Relaxed structures from a DFT study of the gas-phase ligand exchange ScBr3 + SiCl4 → ScBr2Cl + SiBrCl3

They can include metastable forms and fragments. Learned potentials proposed many of the starting structures.

The reactants' complex (3 Br, 4 Cl, 1 Sc and 1 Si atoms, singlet), relaxed in ωB97X-D3(BJ):
9
pbc="F F F"
Sc -0.294 1.146 -1.567
Br -2.679 0.759 -1.755
Br 1.215 -0.582 -2.366
Br 0.43 3.444 -1.79
Cl 2.135 -1.681 1.202
Si 0.272 -1.024 1.494
Cl 0.216 1.003 0.998
Cl -0.228 -1.103 3.433
Cl -1.068 -1.962 0.35
